Computed values

| crystal | system | theory | remark | result |
|---|---|---|---|---|
| homogeneous gas reaction RuO₄ + N₂H₄ → RuO₃(NH₂NH)(OH) (addition route) | - | ωB97X-D3(BJ) | a species has a lower, rearranged form | Δ_rS(298 K, 1 bar) -142.4 J/(mol K); ZPE correction to ΔH_rxn 4.4 kJ/mol |
| Rh cluster with 3 atoms on Pt(111) | most stable cluster geometry obtained, surface reaction not included | r2SCAN+rVV10 | this method missed its lab check; includes a change of the slab's own moment; the program warned about an electronic state | island binding energy per atom with respect to well-separated adatoms (> 0 if bound) 0.55 eV; energy to remove one atom from the cluster as an isolated adatom 0.94 eV; formation energy per metal atom (reference: bulk metal) 1.07 eV; E_b = (E_slab + n E_atom − E_cluster/slab)/n 4.72 eV |
| single Li atom on freestanding pristine monolayer 1H-MoSe₂ | - | RPBE on r2SCAN+rVV10 geometries | not checked against measurements | out-of-plane migration barrier through the layer from the landing site 2.73 eV |
| clean (111) surface of copper | WCl5 adsorbed, slab cell with a surface area of 0.88 nm² | r2SCAN+rVV10 | - | E_ads of the molecule (negative = bound) -2.83 eV |
| nitrogen as an impurity at the asymmetrical 52.2° (3 -4 0)//(2 -11 10) boundary (Σ = 75) in b.c.c. molybdenum | minimum-energy arrangement found, solute density 2.69 atoms nm⁻² | r2SCAN | not checked against measurements | segregation energy from its most stable site in bulk Mo, mean per solute atom (negative if bound) -2.05 eV |
| Ge(111), with one H on each top Ge atom | band of the bend of GeH bonded to three Ge (2 modes per cell) at the reacting site before the step Ge-H* + HfCl4 → Ge-HfCl3* + HCl, 1.2 nm² cell | r2SCAN+rVV10 | - | mean harmonic wavenumber weighted by IR intensity 562 cm-1; harmonic frequency with H replaced by D 401 cm-1 |
| initially bare amorphous InGaZnO4, after adsorbing 7.7 HBr per nm² | 1.16 nm² cell | r2SCAN+rVV10 | a rebuilt layer, which a real surface needn't reach; one patch of a glass that a learned potential made | average Bader charge, before surface modification, on surface Ga atoms that receive 1 added Br 1.92 e; Q_Bader (mean, after modification) of surface Ga bonded to 1 added Br 1.81 e; avg. Ga-O back bond length, surface before modification, intact bonds, surface Ga with 1 added Br 1.859 Å; d_bb(Ga–O), mean over intact back bonds, after modification, surface Ga bonded to 1 added Br 1.900 Å |
| gas-phase elimination of atomic fluorine from PdF₃⁺ yielding PdF₂⁺ | - | ωB97M-V//ωB97X-D3(BJ) | not checked against measurements; a ground state's spin is unsure | E_diss at 0 K 0.85 eV |
| Cd-doped monoclinic Hf₀.₅Zr₀.₅O₂ (P21/c) with Cd on 9.38% of cation sites and charge-compensating vacancies on 4.69% of O sites | stress-free, Zr₁₅Hf₁₄Cd₃O₆₁ SQS supercell, one configuration | r2SCAN+rVV10 | - | monoclinic angle β 98.4 deg; cell volume normalised by the number of cation sites 34.93 Å³ |
| bare Si(111), with adatoms and rest atoms (2×2) | Hf atom (in Cl3Hf; bonded to 3 Cl, and to 2 Si of the surface) of reacted HfCl4 (split into Cl3Hf (on Si) and Cl (on Si)), coverage 0.65 per nm² | HSE06 ΔSCF on r2SCAN+rVV10 geometries | not checked against measurements; the real surface's full reconstruction is left out; other products may be lower; less sure, as electrons probably drifted into a level that the hole pulls down; less sure for a transition metal in a compound | ΔE_B(Hf 4f7/2) relative to Hf bound to 4 Cl in HfCl₄(g) -3.40 eV |
| borophosphosilicate glass with three B and two P to 14 Si (modelled as Si28B6P4O75) | reaction P=O + H2O → P(OH)-OH of one molecule with one P=O bond, at one 1.45 Å bond picked as typical, with the attacked P bonded to O at 1.45, O at 1.57, O at 1.57 and O at 1.58 Å, and the double bond's O to P at 1.45 Å, the 2nd of 2 such | transition-state theory on r2SCAN+rVV10 | not checked against measurements; the glass is a bond-switching model; may be several orders of magnitude too high; no tunnelling or back reaction | base-10 logarithm of the unimolecular rate constant in s⁻¹ for reaction of the pre-reactive complex at 25 °C -15.1; log₁₀ of the pseudo-first-order rate constant per bond in s⁻¹, in equilibrium with gas at 1 bar and 25 °C -15.1 |
| zincblende GaAs | substitutional Si impurity at the As site (Si_As), q = -1, defect density 1×10²⁰ cm⁻³, without phonon-carrier scattering | HSE06 (partly with r2SCAN force constants) + T-matrix and Boltzmann transport | the same calculation in r2SCAN missed its lab check on dopants that give free carriers; the defect's scattering is probably a little low | suppression of the phonon thermal conductivity at 300 K 15 %; increase in inverse thermal conductivity at 300 K 3.9 m K/kW |
| amorphous SiO2 with 4.1 OH per nm² | reaction O-Si(SiCl3)Cl2* + H2O → O-Si(SiCl3)Cl(OH)* + HCl (co-reactant's ligand exchange; following O-H* + Si2Cl6 → O-Si(SiCl3)Cl2* + HCl; the grafted Si is bonded to one O of the surface; SiCl3 = trichlorosilyl), 1.45 nm² cell | rev-vdW-DF2//r2SCAN+rVV10 | not checked against measurements; one patch of a glass that a learned potential made | reactant adsorption energy (negative if bound) -0.50 eV; reaction energy from separated reactants to separated products -0.24 eV; product-complex energy relative to the separated reactants (products adsorbed, not yet desorbed) -0.50 eV; energy of desorption of the gaseous product 0.26 eV |
| bare TiSi₂ (C54) (001) | tetrakis(dimethylamido)hafnium adsorbed on a full inhibitor layer of acetic acid (bound by AcOH → C2H3O2* + H*; 3.2 per nm²), less one molecule per cell,, slab cell with a surface area of 1.57 nm² | r2SCAN+rVV10 | not checked against measurements; the slab has a lower form | E_ads of the molecule (negative = bound) -1.69 eV |
| Si dangling bond (backed by two O and one Ge) near the interface of SiO2 on Ge(001) | 1.1 Å into the amorphous SiO2 from interface 2, total charge 0, reaction: Si• + H2O → Si-OH + H | r2SCAN | one path at one site in one model; the released atom ends up bonded, not free; not checked against measurements | E_FS − E(DB⁰) − E(H₂O, gas) -0.82 eV |
| gas-phase conversion of Nb(CH₃O)₅ to Nb(CH₃O)₄(SiH₃) via silylation by Si₂H₆ with release of SiH₃OCH₃ | - | PBE0-D3(BJ)//ωB97X-D3(BJ) | not checked against measurements | ΔH‡(298 K) relative to separated reactants on the singlet surface 72.3 kJ/mol |